Simulation summary

molybdenum at a Σ5 (001) twist grain boundary in face-centered cubic rhodium, substitutional at Rh site, 1.38 solute atoms/nm² by r2SCAN + Landauer transport (remark: this method missed its lab check on pure metals' clean boundaries; may not be converged) => specific resistance added to the clean boundary's 0.039 fΩ m², specific resistance 0.437 fΩ m², mean electron reflection probability 51.0 %, Landauer conductance per area 1.166 ×10¹⁵ S/m²
low-density a-SiO2, reaction Si-O + NH3 → Si-NH2 + H-O of one molecule with one Si-O bond, single typical site: bond length 1.63 Å, Si under attack with 4 O neighbors, departing O with 2 Si neighbors and a bond angle of 136° by PBE0-D3(BJ) on r2SCAN+rVV10 geometries (remark: the glass is a bond-switching model) => calculated gap of the cell at Γ (before the molecule comes) 8.32 eV, calculated gap of the cell at Γ (with the molecule beside it, before it reacts) 7.70 eV, calculated gap of the cell at Γ (at the transition state) 7.01 eV, calculated gap of the cell at Γ (in the product) 7.42 eV
rutile tin dioxide (P4_2/mnm, No. 136), P_O defect, overall spin moment 0 μB when the defect charge is +7, 1 μB when it is +6, metastable arrangement when it is +6 by HSE06 hybrid DFT (remark: it has rearranged away from the named sites; one charge is never the lowest (negative U); an unsure charge correction; such values missed their lab check) => relaxation energy (charge +7, from the geometry of charge +6) 0.87 eV, Huang Rhys factor (charge +7, from the geometry of charge +6) 31, effective phonon energy (charge +7, along the +7/+6 configuration coordinate) 22 meV, effective phonon energy (charge +6, along the +7/+6 configuration coordinate) 17 meV
gaseous La(NH2)(NMe2)2, name: amidobis(dimethylamido)lanthanum by ωB97M-V//ωB97X-D3(BJ) => change in the cation's energy on relaxing from the neutral's geometry -0.67 eV, change in the anion's energy on relaxing from the neutral's geometry -0.09 eV